formula  case  functional  remark  result
HfS$_2$ monolayer on a polar CuBiP$_2$S$_6$ monolayer  √3×√3 on 1×1 cells, rotated by 30°, the polar layer strained to fit, the polar layer's dipole away from HfS2, which lies on its side without the Cu  r2SCAN+rVV10  not checked against measurements  layer-layer binding energy 15.85 meV/Å^2; perpendicular distance between facing atomic planes of neighbouring layers 3.110 Å; out-of-plane electrostatic potential difference Δφ, vacuum above minus below -0.327 V; charge transfer in electrons from the polar layer to HfS$_2$ 1.22 ×10¹² cm⁻²
a 5-layer stack of WS2 in AbA BcB CaC BcB CbC stacking  sites lettered from the bottom, anions in capitals  optB86b-vdW  not checked against measurements; this method probably binds layers somewhat too strongly  interlayer binding energy E$_b$ per interface 25.18 meV/Å^2
AbA–BcB–CaC–BcB–CaC-stacked 5-layer MoSe$_2$ slab  sites lettered from the bottom, anions in capitals  r2SCAN+rVV10  not checked against measurements  interlayer binding energy E$_b$ per interface 21.73 meV/Å^2
monolayer boron phosphide on a polar monolayer of α-In2Se3-type Ga2Se3  2×2 on √3×√3 cells, rotated by 30°, the polar layer strained to fit, the polar layer's dipole away from boron phosphide, which lies on its sixfold side  r2SCAN+rVV10  not checked against measurements  layer-layer binding energy 14.62 meV/Å^2; perpendicular distance between facing atomic planes of neighbouring layers 3.680 Å; out-of-plane electrostatic potential difference Δφ, vacuum above minus below -1.146 V; electron transfer from the polar layer to boron phosphide -7.36 ×10¹² cm⁻²
a bilayer of ZrSSe (S-Zr-Se from the bottom) on ZrS2 sliding from AbC AbC to AbC BcA stacking  sites lettered from the bottom, anions in capitals, strained to a common lattice  rev-vdW-DF2  not checked against measurements; sensitive to the choice of valence shells  interlayer binding energy, AbC AbC stacking 19.19 meV/Å^2; barrier for layer sliding away from the AbC AbC registry 31.39 meV per unit cell; sliding energy barrier per unit area, starting from AbC AbC stacking 2.669 meV/Å^2; energy barrier for sliding out of AbC BcA stacking 2.30 meV per unit cell; peak shear stress τ$_{max}$, sliding from the AbC AbC stacking 474 MPa